Simulation summary

compound	space group	functional	magnetic moment per atom [μ_B/atom]
BiIn$_{16}$V$_{15}$O$_{64}$	#1	r²SCAN	0.00
K$_2$LiVO$_4$	#12	r²SCAN	0.00
Sr2TeBr2	R-3m	r2SCAN+rVV10	0.00
NiRhAl$_2$	#123	r2SCAN+rVV10	0.00
LaScN₂	R-3m	r²SCAN	0.00
calcium monotelluride (CaTe)	#194	rev-vdW-DF2	0.00
ordered HfTa$_{0.5}$Nb$_{0.5}$C$_2$	#74	r²SCAN	0.00
KW$_2$O$_4$F$_5$	#15	HSE06+D3	0.00
Zn$_4$Se$_3$Cl$_2$	#4	r2SCAN+rVV10	0.00
Hf$_3$Tl$_2$CN	#11	r²SCAN	0.00
InAs$_2$O$_6$	#9	HSE	0.00
Hg3InAsSF4	P3m1	r²SCAN	0.00
MnFe$_3$BAs$_2$	#84	r²SCAN	1.43
arsenic anhydride (As$_2$O$_5$)	#14	r²SCAN	0.00
Y$_3$ScO$_6$	#73	r²SCAN	0.00
Cs$_2$Cu$_2$ThS$_4$	#12	HSE	0.00